Simulation summary

When PbCd<sub>2</sub> in No. 225 (on the lattice of Mg2Pb) is calculated with PET-OMat-S (machine-learned potential), the lowest zone-center optical phonon frequency (negative if imaginary) is 80.63 1/cm.
When Cr2RhPt in Cmmm (on the lattice of V2RhPt) is calculated with r2SCAN, the net magnetization is 1.4 μ_B/atom.
We ran PBEsol on bcc Ag (+3.6% uniaxial strain along [001], other dimensions held) and found that its density of electronic states g(E) within roughly 0.2 eV on either side of the Fermi level is 0.284 states/eV per atom, its mean Fermi velocity ⟨v<sub>F</sub>⟩ is 13.67 10⁵ m/s, its strain energy is 3.939 meV per atom and its σ<sub>uniaxial</sub> (tensile > 0) is 2.804 GPa.
We ran SevenNet-l3i5 (machine-learned potential) on ordered Ba<sub>0.25</sub>Sr<sub>0.75</sub>S in No. 123 and found that its compression modulus is 45 GPa.
We ran HSE06 on NbLaBa<sub>2</sub>O<sub>6</sub> in No. 12 (-1.5% uniaxial strain along [010]) and found that its maximum distance from Nb to its first-shell neighbors is 1.999 Å and its mean lateral strain ε<sub>lat</sub> is 0.445 %.
When Mg3Lu4Al in P4/mmm (on the lattice of Mg3Sc4Al) is calculated with r2SCAN, the mean NN distance is 3.053 Å and the average of the 14 shortest interatomic distances from the Lu site is 3.269 Å.
We ran r2SCAN+D3(BJ) on C<sub>6</sub>H<sub>8</sub>N<sub>10</sub>O<sub>10</sub> in No. 2 and found that its CBM effective mass is 4.34 m₀.
We ran BEEF-vdW on TiGeSe in No. 129 (+0.5% uniaxial strain along [100]) and found that its strain energy is 0.209 meV per atom and its σ<sub>uniaxial</sub> (tensile > 0) is 0.848 GPa.
When W2CrTe4Se2 in P3m1 is calculated with PBEsol+DMFT, the maximum PM-phase persistent d-shell moment is 2.517 μ_B and the largest instantaneous d-shell moment m<sub>inst</sub> is 2.979 μ_B.
When Al<sub>2</sub>Ta<sub>5</sub>W in No. 115 is calculated with HSE06, the mean atomic volume is 17 Å3/atom.
When Ni<sub>3</sub>W<sub>4</sub> in No. 191 is calculated with EAM (force field), the isotropic shear modulus μ (Hill approximation) is 98.00 GPa, the Young's modulus E in the Hill approximation is 254.4 GPa, the c<sub>11</sub> is 391.8 GPa, the c<sub>12</sub> is 160.4 GPa, the c<sub>13</sub> is 106.3 GPa and the c<sub>33</sub> is 367.1 GPa.
We ran MACE-MPA-0 (machine-learned potential) on Cu<sub>6</sub>AgNi in No. 25 (-1% biaxial strain in the (010) plane) and found that its strain energy is 2.111 meV per atom and its average in-plane stress (tensile positive) is -2.748 GPa.
When Pd<sub>6</sub>FeMg in No. 123 (-2% biaxial strain in the (001) plane) is calculated with PBEsol, the net magnetization is 0.5 μ_B/atom.
We ran optB88-vdW on tetragonal BiOBr and found that its CBM effective mass is 0.44 m₀.
When HgMg<sub>2</sub>S<sub>2</sub>Te in No. 119 is calculated with LDA (remark: doubtful: it includes the strain energy of another functional's geometry), the formation energy is -0.8 eV atom⁻¹.
We ran PBEsol on SnIr<sub>2</sub>Cr in No. 225 and found that its lowest zone-center optical phonon frequency (negative if imaginary) is 106.5 1/cm.
We ran PET-OMAD-S (machine-learned potential) on Sn3SeTe2 in P-3m1 and found that its isotropic shear modulus μ (Hill approximation) is 22.54 GPa, its Young's modulus E in the Hill approximation is 58.20 GPa, its polycrystalline Poisson's ratio ν (Hill average) is 0.291, its aggregate compressional wave velocity V<sub>P</sub> is 3.426 km s⁻¹, its isotropic aggregate V<sub>S</sub> is 1.861 km s⁻¹ and its Θ<sub>D</sub> (elastic) is 200.4 K.
We ran r2SCAN on NiPb<sub>2</sub>F<sub>6</sub> in No. 164 and found that its formation energy is -2.4 eV atom⁻¹.
We ran WC on Cu<sub>2</sub>PbSrAs<sub>2</sub> in No. 164 and found that its computed electronic band gap is 0.0 eV.
When TaRu3O8 in R-3 is calculated with SevenNet-0 (machine-learned potential) (remark: without LO-TO splitting), the ω<sub>max</sub>(Γ) is 669 1/cm.
We ran MACE-MPA-0+D3(BJ) (machine-learned potential) on C4H12Cl6O4Ta2 in P-1 and found that its mean atomic volume is 14 Å3/atom.
When P<sub>8</sub>O<sub>9</sub> in No. 166 is calculated with r2SCAN+D3(BJ), the density of electronic states g(E) within roughly 0.4 eV on either side of the Fermi level is 0.213 states/eV per atom.
We ran PET-OMat-S (machine-learned potential) on CrTi<sub>4</sub>N<sub>4</sub> in No. 87 and found that its mean atomic volume is 10 Å3/atom.
When Al<sub>2</sub>B<sub>2</sub>N<sub>3</sub>P in No. 160 is calculated with r2SCAN+rVV10, the density ρ is 3.090 g/cm³, the mean NN distance is 1.733 Å, the unit-cell parameter a is 2.734 Å, the c is 37.00 Å and the mean distance between the Al site and its first-shell neighbors is 1.803 Å.